DFT results

Calculations on Cl-covered GaAs(110) at a coverage of 3.0 Cl atoms/nm², starting from the clean surface (periodic surface cell, 1.35 nm² in area) with r²SCAN+rVV10 (remark: a rebuilt layer, which a real surface needn't reach; from a provisional projection) yield a baseline mean ICOHP per surviving Ga–As back bond, prior to modification, surface Ga that goes on to bond 1 added Cl of -5.17 eV and a mean ICOHP of remaining gallium–arsenic back bonds after the modification at surface Ga attached to 1 added Cl of -5.15 eV.